Simulation summary

Task: estimate the DFT-LDA result for a (100) slab of Ba$_{3}$Sn$_{2}$ (No. 96) (6.5 Å thick layer).
Answer: workfunction 2.38 eV

Q: What does r²SCAN give for P$_\text{O}$ (next to 3 Ga and 1 Ni) in inverse spinel NiGa$_{2}$O$_{4}$ (No. 74) (1 out of 16) (remark: not the ground state)?
A: The unit cell dimension a is 5.923 Å, the b lattice parameter is 5.966 Å, the c is 8.359 Å, the average nearest-neighbor distance at the 4-coordinate dopant site is 2.209 Å and the per-atom volume change ΔV/V$_{0}$ is 4.859 %.

Task: estimate the GGA-PBEsol result for InGaAl2O6 (C2/c).
Answer: atomic volume 11.6 A^3/atom

Q: What does DFT-LDA give for a (110) slab of TaWMo$_{2}$ (No. 123) (6.7 Å thick layer)?
A: The computed energy band gap is 0.00 eV.

Task: estimate the r²SCAN result for a (100) slab of KNa$_{2}$P (No. 59) (19.6 Å thick layer).
Answer: conduction band minimum below the vacuum level 2.76 eV

Task: estimate the GGA-PBEsol result for a (010) slab of Ca$_{2}$AuGa (No. 38) (8.2 Å thick layer).
Answer: workfunction 3.10 eV

Task: estimate the SevenNet-l3i5+D3(BJ) (machine-learned potential) result for a (0001) slab of CsMo$_{3}$Te$_{3}$ (No. 176) (11.4 Å thick layer).
Answer: surface energy per unit area 0.81 J/m2

Q: What does MACE-MPA-0 (machine-learned potential) give for TiTaO4 (P2/c)?
A: The E$_{form}$ is -3.02 eV/atom.

Task: estimate the HSE result for a (110) slab of SnSeTe (No. 12) (7.6 Å thick layer).
Answer: workfunction 5.02 eV

Q: What does DFT-LDA give for Sn$_\text{In}$ (site 4 of 6) in In$_{6}$AlSb$_{7}$ (No. 8) (1 out of 18) (remark: doubtful: it includes the strain energy of another functional's geometry)?
A: The energy of substitution is 0.80 eV.

Task: estimate the GGA-PBEsol result for a (010) slab of Au$_{6}$Ag$_{5}$Ge (No. 12) (4.3 Å thick layer).
Answer: electronic density of states near the Fermi level (within about 0.2 eV) 0.428 states/eV per atom

Q: What does SevenNet-l3i5 (machine-learned potential) give for V$_{5}$CrPd$_{2}$ (No. 115)?
A: The E$_{form}$ is -0.11 eV/atom.